DFT results

With DFT (PBE), we obtain for SrZnSiO4 in Cc a volume per atom of 14 Å^3/atom. Calculations on Cs2AgFeF6 in Fm-3m with HSE06 hybrid DFT yield a highest magnetic moment on any atom of 4.12 μB, a J_s of 0.00 T and an E(lowest non-FM order) − E(FM) of -2 meV per magnetic atom. Calculations on CsBaPaZrO6 in F-43m with HSE06 hybrid DFT yield a calculated band-gap energy of 5.1 eV. With r2SCAN meta-GGA, we obtain for NaLiBa2F6 in R-3 a magnetic moment of 0.0 μ_B/atom. With HSE06 hybrid DFT, we obtain for NaLi5O3 in R-3m a calculated direct band gap of 1.47 eV. Calculations on Ra2BiTaO6 in Fm-3m with HSE06 with spin-orbit coupling yield an E_g,dir − E_g (HSE06+SOC) of 0.00 eV and a HSE06 band gap reduction due to spin-orbit coupling of 0.75 eV. Calculations on LiCa2IO6 in R-3 with DFT (PBE) yield a volume per atom of 12 Å^3/atom. With r2SCAN meta-GGA, we obtain for MgNi11 in C2/m a magnetic moment of 0.6 μ_B/atom. With r2SCAN+rVV10, we obtain for Ag2TcCl6 in Fm-3m a volume per atom of 23 Å^3/atom. Calculations on LiNiFeF6 in Cm with DFT (PBE) yield a magnetic moment of 0.3 μ_B/atom. With r2SCAN meta-GGA, we obtain for ZrRh in Cmcm a magnetic moment of 0.0 μ_B/atom. With r2SCAN meta-GGA, we obtain for TlAtF6 in P3m1 an enthalpy of formation of -1.9 eV per atom. With r2SCAN meta-GGA, we obtain for ScZnIn in P6_3mc an enthalpy of formation of -0.5 eV per atom. With r2SCAN+rVV10, we obtain for MnGeTe3 in R-3 a volume per atom of 28 Å^3/atom. Calculations on (H3O)2NaAl3F12 in R-3m with r2SCAN+rVV10 yield a magnetic moment of 0.0 μ_B/atom. Calculations on PaCl4 in I41/amd with r2SCAN meta-GGA yield a mass density of 4.58 g/cm3, a signed distance to the hull of all other phases (positive above) of -111 meV atom⁻¹ and a crystal binding energy relative to isolated atoms of 4.56 eV per atom. Experiment gives PaCl4 (I41/amd) a density of 4.72 g/cm³ (298 K).